First-principles data

Formula, Case, Theory, Remark, Result
amorphous Ga2O3, "O atom (bonded to 3 Ga at 1.84 to 2.06 Å), defect-free, quenched sample 7", HSE06 on r2SCAN geometries, such values missed their lab check; a learned potential made the glass, C_Q(¹⁷O) 5.22 MHz
a-Ga-Zn-O (cation ratio Ga:Zn = 2:1), "O atom (bonded to 1 Ga and 2 Zn; 2.83 Å from the defect) at an O vacancy with one H 2.2 Å away (charge -1; as H on metal; the missing O was bonded to 2 Ga and 1 Zn; the metals nearest to the vacant site are Ga at 1.2 Å, Zn at 1.9 Å, Ga at 2.4 Å, Ga at 2.7 Å and Zn at 3.1 Å)", LAK on r2SCAN geometries, such values missed their lab check; a learned potential made the glass; metals trap two of the electrons, C_Q(¹⁷O) 5.27 MHz
amorphous phase of In-Ga-Zn-O with 3:2:1 cation stoichiometry, "O atom (bonded to 3 In and 1 Ga; 2.40 Å from the defect) at an O vacancy (charge +2; the missing O was bonded to 2 In, 1 Ga and 1 Zn; nearest metals In at 2.3 Å, In at 2.3 Å, Ga at 2.3 Å, Zn at 2.4 Å and Ga at 3.6 Å)", LAK on r2SCAN geometries, "such values missed their lab check; a learned potential made the glass; includes a lasting rearrangement of the glass; the sign means little, as η is near 1", C_Q(¹⁷O) -2.69 MHz
amorphous In-Zn oxide (In:Zn = 1:2), "O atom (bonded to 2 In and 2 Zn at 2.03 to 2.26 Å), defect-free, quenched sample 3", r²SCAN, "such values missed their lab check; a learned potential made the glass; the sign means little, as η is near 1", C_Q(¹⁷O) -1.92 MHz; EFG tensor asymmetry 0.93
amorphous In-Ga-Zn oxide (In:Ga:Zn = 2:3:1), "O atom (bonded to 2 Ga; 2.79 Å from the defect) at an O vacancy holding one H (charge -1; as H on metal; the missing O was bonded to 2 In, 1 Ga and 1 Zn; nearest metals In at 2.1 Å, Zn at 2.1 Å, Ga at 2.3 Å, In at 2.9 Å and Ga at 3.4 Å)", LAK on r2SCAN geometries, "such values missed their lab check; a learned potential made the glass; it may ionize in a larger cell; metals trap two of the electrons, and in HSE06 such forms are almost never as stable as charge +1", C_Q(¹⁷O) -4.53 MHz
a-Ga-Zn-O (cation ratio Ga:Zn = 5:1), "O atom (bonded to 2 Ga; 2.71 Å from the defect) at an O vacancy (charge 0; the missing O was bonded to 3 Ga; nearest metals Ga at 1.4 Å, Ga at 1.6 Å, Ga at 2.0 Å, Ga at 2.8 Å and Zn at 3.1 Å)", HSE06 on r2SCAN geometries, "such values missed their lab check; a learned potential made the glass; the sign means little, as η is near 1", C_Q(¹⁷O) -4.55 MHz
amorphous In-Ga-Zn oxide (In:Ga:Zn = 2:1:3), "O atom (bonded to 3 In and 1 Ga at 1.89 to 2.43 Å), defect-free, quenched sample 4", r²SCAN, such values missed their lab check; a learned potential made the glass, C_Q(¹⁷O) 3.41 MHz; EFG tensor asymmetry 0.82
a-In-Ga-O (cation ratio In:Ga = 1:5), "O atom (bonded to 3 Ga; 2.86 Å from the defect) at an O vacancy holding one H (charge +1; as H on metal; the missing O was bonded to 3 Ga; nearest metals Ga at 1.8 Å, Ga at 1.9 Å, Ga at 2.2 Å, Ga at 3.6 Å and Ga at 3.8 Å)", r²SCAN, such values missed their lab check; a learned potential made the glass, C_Q(¹⁷O) 5.88 MHz; EFG tensor asymmetry 0.30
a-In-Ga-O (cation ratio In:Ga = 2:1), "O atom (bonded to 1 In and 2 Ga; to 2 In and 2 Ga without the defect; 1.74 Å from the defect) at interstitial H (charge -1; as a hydroxyl; nearest metals In at 2.4 Å, Ga at 2.4 Å, In at 2.6 Å, In at 2.6 Å and In at 3.1 Å)", HSE06 on r2SCAN geometries, "such values missed their lab check; a learned potential made the glass; metals trap two of the electrons, and in HSE06 such forms are almost never as stable as charge +1; includes a lasting rearrangement of the glass", C_Q(¹⁷O) 3.36 MHz
amorphous phase of In-Ga-Zn-O with 1:4:1 cation stoichiometry, "O atom (bonded to 2 In and 1 Ga; 3.68 Å from the defect) at an O vacancy (charge 0; the missing O was bonded to 3 Ga; nearest metals Ga at 1.4 Å, Ga at 1.7 Å, Ga at 2.0 Å, Ga at 3.3 Å and Ga at 3.7 Å)", LAK on r2SCAN geometries, "such values missed their lab check; a learned potential made the glass; includes a lasting rearrangement of the glass; the sign means little, as η is near 1", C_Q(¹⁷O) 3.00 MHz
a-Ga-Zn-O (cation ratio Ga:Zn = 1:1), "O atom (neighbours Ga at 1.84 Å (which has 4 O), Zn at 1.98 Å (4 O), Zn at 2.01 Å (3 O); 2.67 Å from the defect) at an O vacancy holding two H (charge 0; as two H on metals; the missing O was bonded to 1 Ga and 2 Zn; nearest metals Ga at 1.8 Å, Zn at 2.0 Å, Zn at 2.1 Å, Zn at 2.8 Å and Zn at 3.7 Å)", HSE06 on r2SCAN geometries, such values missed their lab check; a learned potential made the glass, C_Q(¹⁷O) 5.57 MHz; EFG tensor asymmetry 0.47
amorphous phase of In-Ga-Zn-O with 2:1:2 cation stoichiometry, "O atom (bonded to 2 In and 1 Zn at 1.87 to 2.08 Å), defect-free, quenched sample 6", HSE06 on r2SCAN geometries, such values missed their lab check; a learned potential made the glass, C_Q(¹⁷O) 4.76 MHz